Simulation summary

* a-In–Ga–Zn–O with cation ratio In:Ga:Zn = 1:2:1, Zn atom (neighbours O at 1.85, 1.86 and 1.89 Å; nearest metal Ga at 2.99 Å; 2.54 Å from the defect) at an O vacancy (charge +2; the missing O was bonded to 2 In, 1 Ga and 1 Zn; nearest metals In at 2.3 Å, In at 2.5 Å, Ga at 2.5 Å, Zn at 2.5 Å and In at 3.3 Å): HSE06 ΔSCF on r2SCAN geometries (remark: not checked against measurements; a learned potential made the glass; without the cell's charged background, about 0.2 eV higher per unit of positive charge) core-level Zn 2p binding-energy shift (relative to its element's mean in the defect-free film) 0.88 eV
* α-quartz O2Si in #154, pair made of P at the Si position and a vacant Si site, net spin 0 μB at charge -1 and 1 μB at charge -2: HISS (remark: a lower electronic state was found; one charge is never the lowest (negative U); one vibration describes it poorly; such values missed their lab check) Huang Rhys factor (charge -1, from the geometry of charge -2) 120, effective phonon energy (charge -1, along the -1/-2 configuration coordinate) 37 meV, effective phonon energy (charge -2, along the -1/-2 configuration coordinate) 18 meV
* reaction Rh(MeCp)(chd)* → Rh(MeCp)* + chd* on Rh(211) precovered with 11.2 H per nm², 1.78 nm² cell, chd: 1,3-cyclohexadiene: harmonic transition-state theory on rev-vdW-DF2 (remark: this method missed its lab check on clean surfaces' barriers; DFT didn't follow the whole path; an earlier saddle may be higher; may be too fast, as any rise to the separated fragments isn't counted) log10 of the reaction probability per collision from the gas (300 °C, if the layer doesn't block it) 0.0
* bixbyite In2O3, pair made of Ti at the In position and an O interstitial, charge +2, C1 symmetry: HSE06 at r2SCAN's lattice (remark: further local modes may be missing) bond length O-O (at the defect) 1.298 Å
* AlOs in #221, vacancy-mediated migration of Pd, on Al's site, paired with a vacancy of Al, rich limits set by the pure elements or spontaneous vacancies, ignoring other compounds: optB86b-vdW on r2SCAN geometries (remark: the same calculation in r2SCAN missed its lab check; a lower, disordered structure isn't counted; an upper bound; diffusion in real samples may be far faster) activation energy of diffusion with equilibrium vacancies (Os-rich) 5.64 eV, activation energy of diffusion with equilibrium vacancies (Al-rich) 6.38 eV
* the gas-phase protolysis Ir(MeCp)(cod) + N2H4 → Ir(NH2NH)(cod) + MeCpH, MeCpH: 1-methylcyclopentadiene, cod: 1,5-cyclooctadiene: transition-state theory with Eckart tunneling on PBE0-D3(BJ)//ωB97X-D3(BJ) (remark: the same calculation in ωB97M-V missed its lab check on rates) log10 of the rate constant in cm³ molecule⁻¹ s⁻¹ (100 °C, high-pressure limit) -31.5, log10 of the rate constant in cm³ molecule⁻¹ s⁻¹ (200 °C, high-pressure limit) -27.9, log10 of the rate constant in cm³ molecule⁻¹ s⁻¹ (300 °C, high-pressure limit) -25.6, log10 of the rate constant in cm³ molecule⁻¹ s⁻¹ (400 °C, high-pressure limit) -24.0
* baddeleyite-type HfO2, pair made of Lu at the Hf position and Lu at the Hf position, net spin 1 μB at charge -1 and 0 μB at charge -2, in a metastable form at charge -1: HISS (remark: one charge is never the lowest (negative U); the pair isn't bound at some charges) mass-weighted displacement ΔQ between the charge states (-1/-2) 3.77 amu^½ Å, largest displacement of an atom between the charge states (-1/-2) 0.18 Å
* P diffusion along the Σ5(210)[001] STGB in fcc Ir: r²SCAN (remark: this method missed its lab check) migration barrier of the pair of substitutional P and a vacancy on Ir sites (along [001]) 1.58 eV, migration barrier of the pair of substitutional P and a vacancy on Ir sites (along [1-20]) 1.80 eV, migration barrier of the P interstitial or interstitialcy (along [001]) 1.58 eV, migration barrier of the P interstitial or interstitialcy (along [1-20]) 1.89 eV
* a-In–Ga–Zn–O with cation ratio In:Ga:Zn = 3:2:1, O atom (bonded to 3 In and 1 Ga; to 2 In and 1 Ga without the defect; 2.78 Å from the defect) at an O vacancy holding one H (charge -1; as H on metal; the missing O was bonded to 2 In, 1 Ga and 1 Zn; nearest metals Ga at 1.6 Å, In at 2.1 Å, In at 2.2 Å, Zn at 2.9 Å and Zn at 3.0 Å): HSE06 on r2SCAN geometries (remark: such values missed their lab check; a learned potential made the glass; it may ionize in a larger cell; metals trap two of the electrons, and in HSE06 such forms are almost never as stable as charge +1; the sign means little, as η is near 1) quadrupole coupling C_Q of ¹⁷O -1.92 MHz
* superlattice of alternating (111) layers of rock-salt SrO and BaO, 3 and 1 cation planes in turn, stress-free, space group R-3m, pseudocubic axes a ≤ b ≤ c, single domain at 0 K and fixed strain: r2SCAN+rVV10 with PBEsol's Born charges and ε∞ (remark: not checked against measurements) mean static permittivity 22.2, static permittivity normal to the layers 21.3, static permittivity along a 22.2, static permittivity along b 22.2, static permittivity along c 22.2
* AlH3(N(CH3)3) adsorbed on Mo(110) precovered with 14.3 Al per nm², 1.12 nm² cell: rev-vdW-DF2 (remark: this method missed its lab check on clean surfaces; an adsorbed state may be short-lived; it may split as it lands) change in adsorption energy from the clean surface (positive if weaker) 1.84 eV
* wurtzite AlN in P63mc, Be on Al's site next to Zr on Al's site, charge +1, spin 1/2, about C1 symmetry, nucleus: Zr with 5 N at 2.02 to 2.90 Å, part of the defect, 3.79 Å from the atom with the most spin: HSE (remark: the sign means little, as η is near 1) quadrupole coupling eQVzz/h of ⁹¹Zr 17.0 MHz, field-gradient asymmetry η 0.96